Simulation summary

We ran DFT (r2SCAN) on Zr4As3N (No. 221) (remark: doubtful: the cell and its end members may not have kept one structure) and found that its alloy formation enthalpy from the Fm-3m parent compounds ZrN and ZrAs is 379.2 meV atom⁻¹.